DFT results

Within r²SCAN, Ba₆Au₃Zn in P2₁/m is found to have a number of electrons in occupied 5p states per Ba atom of 6.0, a mean energy of the filled barium 5p states measured from the Fermi level of -14.52 eV, a number of electrons in occupied 5d states per Au atom of 9.8, a mean energy of the filled gold 5d states measured from the Fermi level of -4.73 eV, a number of electrons in occupied 3d states per Zn atom of 10 and a mean energy of the filled zinc 3d states measured from the Fermi level of -7.35 eV.
Within r2SCAN shifted to the HSE06 gap + spin-orbit coupling, Bi₂TeSeBr₂ in P3m1 is found to have an ordinary-ray index of refraction at a wavelength of 589 nm of 3.79 and a real part of the refractive index for E ∥ c at 589 nm of 3.42.